At the PBE level, orthorhombic antiperovskite Ca3SiO (space group Pnma) shows a crystal density of 2.59 g/cm^3, an energy relative to the most stable decomposition products of -16 meV/atom and an atomisation energy per atom of 4.16 eV atom⁻¹.